Simulation summary

compound	space group	system	functional	result
rhombohedral scandium silver selenide (ScAgSe₂)	R3m, #160	uniaxial strain ε = +1.5% along [0001]	LDA	energy relative to the unstrained cell 1.589 meV/atom; uniaxial stress, positive in tension 1.559 GPa
monoclinic strontium sulfide (SrS₂)	C2/c, #15	-	HSE06	volume 25.7 Å³ per atom
tetragonal intermetallic ScCuAl₂	P4/mmm, #123	-	OFR2	density of states within about 0.2 eV of the Fermi level 0.499 states/eV per atom; mean Fermi velocity 5.724 10⁵ m/s
hexagonal titanium copper germanide (TiCuGe)	P-62m, #189	in the unit cell of TiPdGe	r2SCAN	mean distance to the nearest neighbour 2.571 Å; mean distance from the Cu site to its 4 nearest neighbours 2.501 Å